Simulation summary

Crystal	Space group	Functional	Remark	Computed energy band gap [eV]
gold copper zirconium telluride Au2CuZrTe4	Fmm2	HSEsol	doubtful: it relaxed to a cell whose proportions differ from the given one's by over 8%	0.00